When the aqueous conversion of [SbF3(H2O)2] (roughly square pyramidal, singlet) to [SbF3] (trigonal pyramidal, singlet) (balanced by liquid water) is calculated with LC-ωPBE-D3(BJ)/SMD//B3LYP-D4 with no outer waters (remark: not checked against measurements), the standard Gibbs free energy change at 25 °C is -11.4 kJ/mol.

When the aqueous conversion of [Fe(C3H2O4)(H2O)4]⁺ (octahedral, sextet, ligand bound by 2 carboxyl O) to [Fe(C3H3O4)(OH)(H2O)4]⁺ (octahedral, sextet, ligand bound by 1 carboxyl O, protonated at carboxyl O) (balanced by liquid water; ligand, in any protonation state: malonate) is calculated with ωB97M-V/SMD//B3LYP-D4 with no outer waters (remark: not checked against measurements), the standard Gibbs free energy change at 25 °C is 17.7 kJ/mol.